Simulation summary

Crystal & Case & Theory & Quadrupole coupling eQVzz/h of ²⁷Al [MHz] & Net spin on the atom (in its Voronoi cell) [electrons] \\
\hline
theta-aluminium oxide & hafnium-hafnium pair (Hf_Al–Hf_Al), charge +1, spin 1/2, on the Al site with 6 O at a mean 1.93 Å and the Al site with 6 O at a mean 1.93 Å, about Cs symmetry, nucleus: Al with 6 O at 1.84 to 2.01 Å, 3.01 Å from the atom with the most spin, mean of 2 alike & PBEsol on HSE06 geometries & -1.70 & 0.003 \\
aluminum nitride & hydrogen-zirconium pair (H_i–Zr_Al), charge -1, spin 1/2, about Cs symmetry, nucleus: Al with 4 N at 1.85 to 1.91 Å, 3.06 Å from the atom with the most spin & PBEsol on HSE06 geometries & 1.31 & 0.019 \\